{"formula": "ZrPtGe", "sg": "Pnma, No. 62", "case": "(210) facet", "xc": "r²SCAN", "surface formation energy [J m-2]": 1.55}
{"formula": "ordered Mg₀.₂₅Cd₀.₂₅Zn₀.₅Se", "sg": "I4̄2m, No. 121", "xc": "HSE06", "computed band gap Eg [eV]": 2.38}
{"formula": "In₂Si₂O₇", "sg": "C2/m, No. 12", "xc": "BSE on r2SCAN", "oxygen K-edge XANES linear dichroic signal [Mb]": 2.598, "BSE depth of the lowest-energy O K-edge XAS peak below the CBM [eV]": 0.0}
{"formula": "Rb₂Rh₃Te₆", "sg": "C2/m, No. 12", "xc": "r2SCAN+rVV10", "calculated density [g/cm^3]": 6.05, "E_compound − E_competing phases [meV atom⁻¹]": 31, "cohesive energy Ec [eV/atom]": 3.71, "N(EF) [per eV per atom]": 0.33}
{"formula": "Bi₂O₂(SO₃)", "sg": "P1, No. 1", "xc": "r²SCAN", "calculated density [g/cm^3]": 7.58, "E_compound − E_competing phases [meV atom⁻¹]": 102, "cohesive energy Ec [eV/atom]": 4.02}
{"formula": "MgAl2GeN4", "sg": "Pmn21", "case": "temperature: 300", "xc": "Boltzmann equation in r2SCAN", "lattice thermal conductivity (κxx + κyy + κzz)/3 at 300 K (r2SCAN, BTE) [W/(m K)]": 88.58, "lattice contribution to the thermal conductivity along the least conducting axis at 300 K, calculated by solving the BTE with the r²SCAN functional [W/(m K)]": 83.59, "max/min LTC anisotropy at 300 K (DFT-r2SCAN + BTE)": 1.10, "mean relative phonon linewidth at 300 K (r2SCAN) [%]": 0.3, "off-diagonal share of the lattice thermal conductivity at 300 K from r2SCAN Boltzmann transport [%]": 0.00}
{"formula": "wurtzite ZnTe", "sg": "P63mc", "xc": "HSE06, with r2SCAN's spin-orbit correction", "computed absorber energy bandgap (Eg) in the photodiode [eV]": 1.91}
{"formula": "kyanite (Al2SiO5)", "sg": "P-1", "xc": "r²SCAN", "net magnetization [μB/atom]": 0.00}
{"formula": "K₃EuV₂O₈", "sg": "P2₁/m, No. 11", "xc": "r²SCAN", "K0 [GPa]": 47}
{"formula": "La₂Ti₂O₇", "sg": "C2/m, No. 12", "xc": "DD-r2SCANH with spin-orbit coupling", "DD-r²SCANH direct–fundamental gap difference Eg,dir − Eg [eV]": 0.08}
{"formula": "Cd(OH)Cl", "sg": "P-3m1", "xc": "r2SCAN, of the electrons alone, at long wavelengths", "n_max − n_min": 0.147, "optical index n": 1.818}
{"formula": "Nb₃SBr₆Cl", "sg": "Cm, No. 8", "case": "wavelength: 355, thickness: 2000, diameter: 50, bias: 3, gap: HSE06, bands: semilocal", "xc": "AMSET (on r2SCAN's bands)", "μn (photodiode) [cm²/(V s)]": 3.8, "hole drift mobility in the photodiode [cm²/(V s)]": 1.4}
{"formula": "HfSnO₄", "sg": "P2/c, No. 13", "case": "temperature: 300", "xc": "r²SCAN", "lattice thermal conductivity along [001] at 300 K obtained by solving the BTE with r2SCAN force constants [W/(m K)]": 17.92}
{"formula": "AgAlTe2", "sg": "I-42d", "xc": "r2SCAN+rVV10", "calculated density [g/cm^3]": 5.35, "E_compound − E_competing phases [meV atom⁻¹]": -35, "cohesive energy Ec [eV/atom]": 3.36}
{"formula": "BeCdGe2As4", "sg": "I-4", "xc": "r²SCAN", "κL along a at 300 K (BTE, r2SCAN) [W/(m K)]": 15.18, "κph(300 K) parallel to b from the Peierls–Boltzmann equation at the r²SCAN level [W/(m K)]": 15.18, "lattice thermal conductivity along [001] at 300 K obtained by solving the BTE with r2SCAN force constants [W/(m K)]": 12.10, "Λ50 at 300 K (phonon BTE, r2SCAN) [nm]": 281.9, "Tr(κL)/3 of the isotopically pure material at 300 K (BTE, r2SCAN functional) [W/(m K)]": 14.70, "proportion of heat-carrying phonon scattering due to four-phonon interactions in an r2SCAN BTE calculation at 300 K [%]": 10.2}
{"formula": "Sc₃SiSe₂", "sg": "C2/c, No. 15", "xc": "r2SCAN with the coupling to phonons", "Sommerfeld coefficient γ (r2SCAN, SOC-corrected where applicable) [mJ/(mol K²)]": 5.54}